Calculated properties

Formula & Space group & System & Theory & Result \\
\hline
gamma-Nb4N3 & I4/mmm & Cl substituting for N (site 1 of 2), 1 in 15 & r²SCAN & unit-cell parameter a 4.454 Å; lattice constant c 8.629 Å; ⟨d$_{NN}$⟩ (dopant site, 6-fold coordination) 2.500 Å; relative change in mean atomic volume 2.844 % \\
BaHf3N4 & P63/mmc & C substituting for N (3-fold site), 1 in 24 & r²SCAN & unit-cell parameter a 3.277 Å; lattice constant c 23.28 Å; ⟨d$_{NN}$⟩ (dopant site, 3-fold coordination) 2.187 Å; relative change in mean atomic volume 0.482 % \\
MnRuNiAl & F-43m & Fe substituting for Ru, 1 in 8 & r²SCAN & unit-cell parameter a 5.855 Å; ⟨d$_{NN}$⟩ (dopant site, 8-fold coordination) 2.488 Å; relative change in mean atomic volume -1.029 % \\
MgLaCuZn & F$\bar{4}$3m & gold substituting for magnesium ($\mathrm{Au_{Mg}}$), sublattice concentration 1/8 & r²SCAN & unit-cell parameter a 6.940 Å; ⟨d$_{NN}$⟩ (dopant site, 8-fold coordination) 3.016 Å; relative change in mean atomic volume -0.981 % \\
CuRhGe & P-62m & - & r²SCAN & unit-cell parameter a 6.584 Å \\
RuSn$_2$ & I4/mcm & calcium substituting for tin ($\mathrm{Ca_{Sn}}$), sublattice concentration 1/16 & r²SCAN & unit-cell parameter a 6.393 Å; lattice constant c 5.833 Å; ⟨d$_{NN}$⟩ (dopant site, 15-fold coordination) 3.285 Å; relative change in mean atomic volume 1.431 % \\
Na$_2$LiRhH$_6$ & P$\bar{3}$m1 & - & r²SCAN & unit-cell parameter a 5.184 Å; lattice constant c 4.952 Å \\
Sn$_3$Si$_5$C$_6$Ge$_2$ & P1 & nitrogen substituting for carbon ($\mathrm{N_{C}}$) (site 4 of 6), sublattice concentration 1/12 & PBEsol & unit-cell parameter a 3.315 Å; b-axis length 6.162 Å; lattice constant c 11.87 Å; ⟨d$_{NN}$⟩ (dopant site, 4-fold coordination) 2.101 Å; relative change in mean atomic volume 0.070 % \\